bilayer of α-In2Se3 (fourfold side down) sliding from AbBcA BcCaB to AbBcA CaAbC stacking, bottom-up stacking notation, uppercase anions
functional: LDA
remark: not checked against measurements; rough, as the gap is nearly or fully closed; a layer's own planes slip at some shifts, so it may keep its form only by symmetry; a change to the β form may be easier than sliding
sliding barrier (out of AbBcA BcCaB stacking): 30.96 meV per unit cell
sliding barrier per area (out of AbBcA BcCaB stacking): 2.255 meV/Å²
sliding barrier (out of AbBcA CaAbC stacking): 17.38 meV per unit cell

bilayer of α-In2Se3-type In2S3 (fourfold side down) on α-In2Se3-type In2S3 (fourfold side up) sliding from AcBbA BcCaB to AcBbA CaAbC stacking, bottom-up stacking notation, uppercase anions
functional: LDA
remark: not checked against measurements; a layer's own planes slip at some shifts, so it may keep its form only by symmetry; a change to the β form may be easier than sliding
sliding barrier: 20.57 meV per unit cell
sliding barrier per area: 1.624 meV/Å²